Calculated properties

diamond cubic Si [Fd3̄m, No. 227], C–N complex (Cᵢ–Nᵢ), charge 0, spin 1/2, about Cs symmetry, nucleus: Si with 4 Si at 2.32 to 2.36 Å, 3.36 Å from the atom with the most spin, mean of 2 alike | PBEsol on HSE06 geometries | spin density integrated over the atom's Voronoi cell: 0.032 electrons